DFT results

CoSi$_{2}$ (Fm$\bar{3}$m), cleavage fracture on a (111) plane decorated with B_Si substitutional defects, fluorite-type structure, 2.05 B per nm² or 1 per 4 primitive cells of the plane, neutral cell, cut between atomic planes 1.53 Å apart, with Si outermost on both sides; r²SCAN+rVV10 on r²SCAN geometries (remark: not checked against measurements); E$_{seg}$ per B atom (bulk → relaxed cleavage surface, negative values weaken cohesion): -0.53 eV; relative change in relaxed cleavage energy compared with the pristine crystal: -4.5 %; energy per unit cross-sectional area to cleave into two relaxed surfaces: 3.67 J m-2